TaNi4Al3 in R-3m, #166 / G0W0@r²SCAN / hot-electron lifetime at 2 eV (G0W0): 5.9 fs / electron IMFP at 2 eV (G0W0): 2.4 nm / electron IMFP at 5 eV (G0W0): 1.4 nm / τh at 2 eV (G₀W₀): 5.4 fs / hole IMFP at 2 eV (G0W0): 0.6 nm
shandite-type Ni3Sn2S2 in R-3m, #166 / G0W0@r²SCAN / hot-electron lifetime at 2 eV (G0W0): 6.8 fs / electron IMFP at 2 eV (G0W0): 3.2 nm / electron IMFP at 5 eV (G0W0): 1.9 nm / τh at 2 eV (G₀W₀): 3.5 fs / hole IMFP at 2 eV (G0W0): 0.35 nm